Compound  Symmetry  Theory  Remark  Result  measured
HgMn3O6  C2/m, #12  r2SCAN+U  -  largest atom-resolved magnetic moment 2.90 μB; saturation magnetisation μ_0M_s 0.91 T; modulus of the electron spin polarization P(E_F) 91 %; energy by which FM order is favored over the best competing order 5 meV per magnetic atom  -
NiFeVO5  C2/c  r2SCAN meta-GGA  -  largest atom-resolved magnetic moment 3.80 μB; saturation magnetisation μ_0M_s 0.00 T; energy by which FM order is favored over the best competing order -121.7 meV per magnetic atom  -
Mn2N  P4/nmm, #129  r2SCAN meta-GGA  -  largest atom-resolved magnetic moment 3.39 μB; saturation magnetisation μ_0M_s 0.00 T; modulus of the electron spin polarization P(E_F) 0.0 %; energy by which FM order is favored over the best competing order -303.7 meV per magnetic atom  Mn2N (ξ-Fe2N type, Pbcn): ordered moment 1.4 μB (for Mn, 230 K, neutron diffraction)
MnO6RuSr2  P4/mcc, #124  r2SCAN+U  -  largest atom-resolved magnetic moment 3.37 μB; saturation magnetisation μ_0M_s 0.00 T; modulus of the electron spin polarization P(E_F) 0.0 %; energy by which FM order is favored over the best competing order -80 meV per magnetic atom  -
C4GeTa4V  P3m1, #156  r2SCAN meta-GGA  -  largest atom-resolved magnetic moment 0.42 μB; saturation magnetisation μ_0M_s 0.00 T; modulus of the electron spin polarization P(E_F) 0.0 %; energy by which FM order is favored over the best competing order -6 meV per magnetic atom  -
CrFeO7V  P6_3, #173  r2SCAN+U  -  largest atom-resolved magnetic moment 3.94 μB; saturation magnetisation μ_0M_s 0.00 T; energy by which FM order is favored over the best competing order -7 meV per magnetic atom  -
K4O20SbV7  Pc, #7  r2SCAN+U  the magnetic order is undecided  largest atom-resolved magnetic moment 1.46 μB; saturation magnetisation μ_0M_s 0.10 T  -
IrNa2O4  Pbam, #55  r2SCAN+rVV10  the magnetic order is undecided  largest atom-resolved magnetic moment 0.36 μB; saturation magnetisation μ_0M_s 0.14 T; modulus of the electron spin polarization P(E_F) 100 %; energy by which FM order is favored over the best competing order 3 meV per magnetic atom  -
CuMnO4V  Imma, #74  r2SCAN meta-GGA  -  largest atom-resolved magnetic moment 4.11 μB; saturation magnetisation μ_0M_s 0.00 T; energy by which FM order is favored over the best competing order -11 meV per magnetic atom  -
Cl6TeV  P-31m, #162  r2SCAN+U  -  largest atom-resolved magnetic moment 2.46 μB; saturation magnetisation μ_0M_s 0.00 T; energy by which FM order is favored over the best competing order -4 meV per magnetic atom  -
Fe2H3MnO10Sn2  Pmn2_1, #31  r2SCAN+U  -  largest atom-resolved magnetic moment 3.91 μB; saturation magnetisation μ_0M_s 0.00 T; energy by which FM order is favored over the best competing order -77.6 meV per magnetic atom  -
Al2EuZn2  I4/mmm, #139  r2SCAN meta-GGA  -  largest atom-resolved magnetic moment 6.78 μB; saturation magnetisation μ_0M_s 0.00 T; modulus of the electron spin polarization P(E_F) 0.0 %; energy by which FM order is favored over the best competing order -18 meV per magnetic atom  -
Co2MnRu  F-43m, #216  r2SCAN meta-GGA  -  largest atom-resolved magnetic moment 3.47 μB; saturation magnetisation μ_0M_s 2.03 T; modulus of the electron spin polarization P(E_F) 18 %; energy by which FM order is favored over the best competing order 40 meV per magnetic atom  -
Eu2CoGa6  Fm-3m  GGA-PBE  -  largest atom-resolved magnetic moment 6.64 μB; saturation magnetisation μ_0M_s 0.00 T; modulus of the electron spin polarization P(E_F) 0.0 %; energy by which FM order is favored over the best competing order -16 meV per magnetic atom  -
Co2HMnTi  Immm, #71  r2SCAN meta-GGA  -  largest atom-resolved magnetic moment 3.30 μB; saturation magnetisation μ_0M_s 1.31 T; modulus of the electron spin polarization P(E_F) 83 %; energy by which FM order is favored over the best competing order 82 meV per magnetic atom  -
N3U2V  Immm, #71  r2SCAN meta-GGA  the magnetic order is undecided  largest atom-resolved magnetic moment 1.43 μB; saturation magnetisation μ_0M_s 0.00 T; modulus of the electron spin polarization P(E_F) 0.0 %; energy by which FM order is favored over the best competing order -2 meV per magnetic atom  -